First-principles data

Within MACE-MPA-0 (machine-learned potential), tetragonal PbCdSeS (I-4m2, tetragonal) (remark: doubtful: the cell and its end members may not have kept one structure) is found to have an energy of mixing ΔE_mix (reference states: PbCdS2 and PbCdSe2, both in space group P4/mmm) of 1.058 meV atom⁻¹.